First-principles data

PBEsol + Boltzmann transport gives rock salt yttrium monosulfide (remark: the same calculation in r2SCAN missed its lab check) a resistivity due to electron-phonon scattering at 295 K of 18.4 μΩ·cm and a resistivity due to electron-phonon scattering at 373 K of 23.6 μΩ·cm.